Formula  Case  Method  Remark  Result
P21/c HfO<sub>2</sub> with 3.12% of the cations replaced by Lu and 3.12% by Nb  zero pressure, one Hf<sub>30</sub>LuNbO<sub>64</sub> SQS  r²SCAN+rVV10  not checked against measurements  shortest lattice parameter of the pseudocubic cell 5.091 Å; second-longest pseudocubic lattice parameter 5.186 Å; longest pseudocubic axis 5.260 Å
F-covered Cu(111) surface (atomic F adlayer)  cell cross-section 0.9 nm^2  rev-vdW-DF2  -  work function at an adsorbate density of 15.5 nm⁻² 8.75 eV; adsorbate Bader charge, averaged over the adlayer, at 15.5 adsorbates/nm² -0.60 e; work function at an adsorbate density of 17.7 nm⁻² 9.17 eV; adsorbate Bader charge, averaged over the adlayer, at 17.7 adsorbates/nm² -0.59 e
amorphous In-Ga-Zn oxide (In:Ga:Zn = 1:1:2)  Zn atom (bonded to 3 O; to 4 O without the defect; 1.60 Å from the defect) at an O vacancy holding one H (charge -1; as H on metal; the missing O was bonded to 2 In and 2 Zn; nearest metals Zn at 1.6 Å, In at 1.9 Å, Zn at 2.3 Å, In at 2.8 Å and Zn at 3.5 Å)  HSE06 on r²SCAN geometries  such values missed their lab check; a learned potential made the glass; metals trap two of the electrons, and in HSE06 such forms are almost never as stable as charge +1  ⁶⁷Zn quadrupole coupling constant (C_Q) -14.2 MHz
gaseous SiF2(SH)⁻  singlet, anion of: difluoro(sulfanyl)silicon  ωB97X-D3(BJ)  -  zero-point energy 0.379 eV; lowest harmonic vibrational frequency 41 1/cm; highest harmonic vibrational frequency 2761 1/cm